First-principles data

Q: What does r2SCAN give for Ti$_{8}$C$_{3}$ON$_{4}$ [R$\bar{3}$m]?
A: The average volume of titanium atoms by Bader partitioning is 7.8 Å³, the average volume of carbon atoms by Bader partitioning is 12.3 Å³, the average volume of oxygen atoms by Bader partitioning is 10.8 Å³ and the average volume of nitrogen atoms by Bader partitioning is 11.5 Å³.

Q: What does r2SCAN give for PdCuZn$_{6}$ [C2/m]?
A: The average volume of palladium atoms by Bader partitioning is 17.8 Å³, the average volume of copper atoms by Bader partitioning is 13.4 Å³ and the average volume of zinc atoms by Bader partitioning is 13.3 Å³.

Task: estimate the r2SCAN result for MgPd4Sb2 [P4/mmm].
Answer: average volume of magnesium atoms by Bader partitioning 5.4 Å³, average volume of palladium atoms by Bader partitioning 20.3 Å³ and average volume of antimony atoms by Bader partitioning 20.4 Å³

Task: estimate the r2SCAN result for PdRhGeO$_{6}$ [P4$_{2}$nm].
Answer: average volume of palladium atoms by Bader partitioning 10.7 Å³, average volume of rhodium atoms by Bader partitioning 10.6 Å³, average volume of germanium atoms by Bader partitioning 6.2 Å³ and average volume of oxygen atoms by Bader partitioning 10.6 Å³

Task: estimate the r2SCAN result for MnNi$_{4}$ [I4/m].
Answer: average volume of manganese atoms by Bader partitioning 10.2 Å³ and average volume of nickel atoms by Bader partitioning 11.3 Å³

Task: estimate the r2SCAN+U result for Mn₃YCa₂O₉ [#62].
Answer: average volume of calcium atoms by Bader partitioning 11.0 Å³, average volume of yttrium atoms by Bader partitioning 11.8 Å³, average volume of manganese atoms by Bader partitioning 6.8 Å³ and average volume of oxygen atoms by Bader partitioning 11.7 Å³

Task: estimate the r2SCAN+rVV10 result for C$_{28}$H$_{32}$ClCuN$_{8}$S$_{4}$ [I$\bar{4}$].
Answer: average volume of nitrogen atoms by Bader partitioning 15.9 Å³, average volume of hydrogen atoms by Bader partitioning 5.5 Å³, average volume of copper atoms by Bader partitioning 12.8 Å³, average volume of carbon atoms by Bader partitioning 11.1 Å³, average volume of sulfur atoms by Bader partitioning 31.1 Å³ and average volume of chlorine atoms by Bader partitioning 33.4 Å³

Task: estimate the r2SCAN result for SrLaCuSi$_{3}$ [Fmmm].
Answer: average volume of strontium atoms by Bader partitioning 18.7 Å³, average volume of lanthanum atoms by Bader partitioning 23.4 Å³, average volume of copper atoms by Bader partitioning 19.3 Å³ and average volume of silicon atoms by Bader partitioning 23.3 Å³

Q: What does r2SCAN give for Rh2AuSn2 [P4/mbm]?
A: The average volume of rhodium atoms by Bader partitioning is 17.2 Å³, the average volume of gold atoms by Bader partitioning is 20.9 Å³ and the average volume of tin atoms by Bader partitioning is 16.3 Å³.

Task: estimate the r2SCAN result for CaLa$_{3}$C [P2$_{1}$/c].
Answer: average volume of calcium atoms by Bader partitioning 29.0 Å³, average volume of lanthanum atoms by Bader partitioning 39.8 Å³ and average volume of carbon atoms by Bader partitioning 19.1 Å³

Q: What does r2SCAN give for Gd$_{3}$CCl$_{3}$ [I4$_{1}$32]?
A: The average volume of gadolinium atoms by Bader partitioning is 17.8 Å³, the average volume of carbon atoms by Bader partitioning is 19.6 Å³ and the average volume of chlorine atoms by Bader partitioning is 27.9 Å³.

Q: What does r2SCAN give for LaInSn$_{6}$ [P4/mmm]?
A: The average volume of lanthanum atoms by Bader partitioning is 24.2 Å³, the average volume of indium atoms by Bader partitioning is 23.1 Å³ and the average volume of tin atoms by Bader partitioning is 28.6 Å³.

Task: estimate the r2SCAN result for La2IrPd3Ga4 [P-4m2].
Answer: average volume of lanthanum atoms by Bader partitioning 21.6 Å³, average volume of iridium atoms by Bader partitioning 23.4 Å³, average volume of palladium atoms by Bader partitioning 21.6 Å³ and average volume of gallium atoms by Bader partitioning 15.5 Å³

Q: What does r2SCAN give for Y4GaBi [C2/c]?
A: The average volume of yttrium atoms by Bader partitioning is 23.4 Å³, the average volume of gallium atoms by Bader partitioning is 33.6 Å³ and the average volume of bismuth atoms by Bader partitioning is 45.4 Å³.

Task: estimate the r2SCAN+rVV10 result for Ca$_{2}$TeSe [P4/mmm].
Answer: average volume of calcium atoms by Bader partitioning 14.3 Å³, average volume of tellurium atoms by Bader partitioning 46.0 Å³ and average volume of selenium atoms by Bader partitioning 41.4 Å³

Q: What does r2SCAN give for L10-ordered FeAu?
A: The average volume of iron atoms by Bader partitioning is 11.3 Å³ and the average volume of gold atoms by Bader partitioning is 18.8 Å³.